Simulation summary

intermetallic CoPd2(001) slab (space group I4/mmm), 16.6 Å thick layer / DFT (PBEsol) / work function: 5.0 eV
intermetallic Ti4RuPd(110) slab (space group P4/mmm), 4.3 Å thick layer / r2SCAN meta-GGA / work function: 4.3 eV
TaAs2 (tantalum diarsenide) (space group C2/m), (010) surface, 5.1 Å thick layer / r2SCAN meta-GGA / work function: 4.6 eV
tin tantalum vanadium sulfide SnTaVS6 (space group Cm), 2D sheet, number of layers: 1 / r2SCAN+D3(BJ) (remark: doubtful) / work function: 6.0 eV
Ni2Cu (space group C2/c), (110) surface, 10.7 Å film / r2SCAN meta-GGA (remark: doubtful) / work function: 4.5 eV
intermetallic W6Ag(10-10) slab (space group R-3), 10.3 Å thick layer / mTASK / work function: 4.2 eV
Cu3GeO4, (010)-oriented slab, thickness ≈ 11 Å, indices referred to the ordered cell, Se substituted for the outermost O / HSE06 hybrid DFT (remark: doubtful) / work function: 5.1 eV
intermetallic Ag2CuAl2(10-11) slab (space group R-3m), 4.9 Å thick layer / DFT (PBEsol) / work function: 4.4 eV